Simulation summary

Formula & Symmetry & System & Functional & Remark & Result \\
\hline
SnGeSe4 & C2/c, no. 15 & ultrathin sheet, layer count 1 & MACE-MPA-0+D3(BJ) (machine-learned potential) & - & heat of formation -0.20 eV/atom \\
cobaltite (CoAsS) & - & (010) surface, 11.0-Å-thick slab & LDA & - & EA 4.79 eV \\
Pd3AuSn & C2/c, no. 15 & - & MACE-MPA-0 (machine-learned potential) & without LO-TO splitting & highest phonon wavenumber at q = 0 (without LO–TO splitting) 171 cm⁻¹ \\
MgLa2Au3Ga4 & P-4m2, no. 115 & neutral V_Ga (site 2 of 3), 30-atom supercell, referenced to the pure elements & SOGGA & doubtful: it includes the strain energy of another functional's geometry & formation energy E_f 1.88 eV \\
BaFeSi3 & I4mm & - & r²SCAN & - & DOS within ~0.2 eV of EF 0.767 states/eV per atom \\
Mo2VO6(001) slab & P42/mnm, no. 136 & 16.6-Å-thick slab & BEEF-vdW & doubtful: the cell's symmetry or starting geometry may have kept it from a lower structure & DOS within ~0.2 eV of EF 0.512 states/eV per atom; spin polarization near the Fermi level 34.81 %; largest local magnetic moment (spin contribution) 1.405 Bohr magnetons \\
Mg2AuAg & Fm-3m, no. 225 & - & r2SCAN+SOC & doubtful: it includes the strain energy of another functional's geometry & heat of formation -0.44 eV/atom \\
BaZnSn2(001) slab & Cmcm, no. 63 & 9.5-Å-thick slab & HSE12s & doubtful: it includes the strain energy of another functional's geometry & surface formation energy 0.57 J/m^2 \\
Hf3Ru4Fe & P4/mmm, no. 123 & neutral V_Hf (8-fold site), 32-site supercell & GGA-PBEsol & - & DOS within ~0.4 eV of EF 0.688 states/eV per atom; spin polarization near the Fermi level 15.63 %; largest local magnetic moment (spin contribution) 3.137 Bohr magnetons \\
ZrAgAl(001) slab & Cmcm, no. 63 & 10.8-Å-thick slab & LDA & - & DOS within ~0.2 eV of EF 0.682 states/eV per atom \\
Co2Ni7 & - & (11-20) surface slab, ≈8-Å-thick layer, film plane {211} in the underlying cubic frame & GGA-PBEsol & - & unit-cell parameter a 6.001 angstrom; b lattice parameter 7.347 angstrom; ⟨dNN⟩ 2.388 angstrom; out-of-plane distance between the outermost atoms 7.546 angstrom \\
MgHfRh4Zn2 & P4/mmm, no. 123 & neutral Rh_Mg, 32-site supercell & r²SCAN & - & average displacement of first-nearest-neighbor atoms away from the defect site -0.018 angstrom; maximum host-atom displacement 0.019 angstrom \\
Cs2MgCl4 & I4/mmm & - & HSE06 & - & computed energy band gap 6.19 eV \\
Ta2Ir5RuSi4 & I4/mmm, no. 139 & - & r²SCAN & - & computed energy band gap 0.00 eV \\
ZrSnSe4 & P2/m, no. 10 & ultrathin sheet, layer count 1 & r2SCAN+D3(BJ) & - & cleavage energy Ecl 0.32 J/m^2 \\
SrMg5In2 & Immm, no. 71 & - & r2SCAN+D3(BJ) & - & heat of formation -0.22 eV/atom \\